Compound	Symmetry	Case	Method	Remark	Result
a 2-atom Mo cluster on bare α-Al2O3(0001)	-	lowest form found, unreacted with the surface	DFT (PBEsol)	the same calculation in r2SCAN+rVV10 missed its lab check; the flat form isn't level	binding energy per atom against isolated adatoms (positive if bound) 1.94 eV; energy to detach one atom as an isolated adatom 3.87 eV; energy per atom relative to the bulk metal 3.59 eV; binding energy per atom against free atoms (positive if bound) 3.53 eV
the gas-phase dissociative ionization e⁻ + SiH2(tBu) → SiH2 + tBu⁺ + 2 e⁻	-	-	r2SCAN-D4//ωB97X-D3(BJ)	not checked against measurements	thermochemical threshold energy at 0 K 9.20 eV
amorphous phase of In-Ga-Zn-O with 1:3:6 cation stoichiometry	-	In atom (bonded to 4 O; to 5 O without the defect; 3.82 Å from the defect) at an O vacancy holding one H (charge -1; as H on metal; the missing O was bonded to 1 Ga and 2 Zn; nearest metals Ga at 1.5 Å, Zn at 1.7 Å, Zn at 1.8 Å, Zn at 2.7 Å and Ga at 3.3 Å)	DFT (r2SCAN)	such values missed their lab check, which had only other elements; a learned potential made the glass; metals trap two of the electrons, and in HSE06 such forms are almost never as stable as charge +1	quadrupole coupling C_Q of ¹¹⁵In -282 MHz; field-gradient asymmetry η 0.74
Co(0001) with an adatom	-	reaction Co* + PF3(g) → Co(PF3)* at the added Co atom (originally bonded to 3 Co), 1.31 nm² cell	r2SCAN+rVV10	not checked against measurements; a state may be metastable	reaction energy of the ligand's uptake -1.26 eV
bare TiN(100)	-	MoCl5 adsorbed on a full inhibitor layer of HCOOH (bound by HCOOH → CHO2* + ½ H2; 5.6 per nm²), less one molecule per cell,, 1.78 nm² cell, gas at 10 Pa	transition-state theory on r2SCAN+rVV10	not checked against measurements; with estimated vibrations	log10 of the equilibrium fractional coverage by the intact molecule, ignoring reactions (400 °C) 0.0
zinc-blende GeSi	F-43m	Pd on Ge's site	DD-RSH-CAM	less sure for a partly filled d or f shell	transition level above valence band (0/-1) 0.65 eV; transition level below conduction band (0/-1) 0.35 eV
solid Ti(C15H28N3)(NMe2)3 (C15H28N3 has SMILES CN(C)C(=NC1CCCCC1)[N-]C1CCCCC1)	-	molecular crystal, space group P21/c, 4 formula units per primitive cell	PBE0-D4//rev-vdW-DF2	the same calculation in rev-vdW-DF2 missed its lab check on differences between like compounds	static sublimation energy (no vibrations) 114.8 kJ/mol; sublimation enthalpy at 298 K 111.2 kJ/mol; D4 dispersion part of the static sublimation energy 139.7 kJ/mol
3R-MoS2	R3m	Y_Mo	DD-RSH-CAM	a charge may not be stable; this method missed its lab check	transition level above valence band (-2/-3) 1.18 eV; transition level below conduction band (-2/-3) 0.21 eV
an isolated pair of neutral Tc and La atoms	-	lowest electronic state found	scalar-relativistic r2SCAN	-	highest occupied orbital energy (1.4 Å apart) -4.14 eV; highest occupied orbital energy (1.5 Å apart) -3.47 eV; highest occupied orbital energy (1.6 Å apart) -2.99 eV; highest occupied orbital energy (1.8 Å apart) -2.42 eV; highest occupied orbital energy (2 Å apart) -3.17 eV
one Hf atom on free-standing graphene with a divacancy rebuilt as three pentagons and three heptagons	-	at the transition state for passing through	r2SCAN+rVV10	the spin state depends on the k-mesh	Hirshfeld moment of Hf 0.00 μB; net spin moment 0 μB
a C vacancy with N in place of Si beside it near the interface of SiO2 on the polar faces of 4H-SiC	-	3.8 Å into the 4H-SiC from interface 1, the Si face, (0001), of 4H-SiC against SiO2	hybrid DFT (HSE06)	one site in one model; the defect moves or rebonds away from this site	net spin moment (charge state -3) 0.00 μB
layered hexagonal (held flat) GaN with Yb on 16.7% of the cation sites	-	stress-free, one quasi-random Ga40Yb8N48 cell	DFT (PBEsol)	not checked against measurements	energy relative to the wurtzite phase 330.1 meV per formula unit